Calculations on an N atom (in NO; bonded to O, and to C of the surface) of reacted NO (turned into CH3NO (with CH3 from the slab, on Si)) on am-SiO₂ with a surface concentration of 4.1 Si-CH₃ moieties per nm² (coverage 0.69 × 10¹⁴ cm⁻²) with HSE06 ΔSCF on r²SCAN+rVV10 geometries (remark: its lab check passed, but had no case like this; one small patch, and a learned potential made the glass; other products may be lower; less sure, as electrons probably drifted into a level that the hole pulls down; about the mean of a spin-split line) yield a core-level N 1s binding energy (from the vacuum level of the adsorbate-free surface, calibrated to one measured line) of 406.19 eV. With HSE06 ΔSCF on r²SCAN+rVV10 geometries, we obtain for an N atom (in C4H12N2Si; bonded to 2 C and Si; N-C 1.45 Å, N-Si 1.71 Å) of the adsorbed product of the step N-SiH(NMe2)2* + H → N-SiH(NMe2)(NMeCH2)* + H2 (earlier: SiH(NMe2)3 binds at N-H and loses NMe2 as HNMe2) on (0001) face of beta-Si₃N₄ bearing 6.0 NH₂ and 6.0 NH species per square nanometre (coverage 0.67 × 10¹⁴ cm⁻²) (remark: its lab check passed, but had no case like this; the product may have lower forms) a core-level N 1s binding energy (from the vacuum level of the adsorbate-free surface, calibrated to one measured line) of 402.69 eV and a core-level N 1s binding-energy shift (relative to the substrate's own line) of 2.26 eV.